First-principles data

Formula, Case, Theory, Remark, Energy difference relative to the AbC AcB configuration under an applied vertical field of 2 V/nm [meV per unit cell]
anti-aligned SnSe2 bilayer with a lateral offset midway between those of AbC AcB and AbC BaC stacking, "sites labeled bottom to top, uppercase for anions, external vertical electric field D/ε0, upward taken as positive, frozen geometry", DFT-LDA, not checked against measurements, 32.34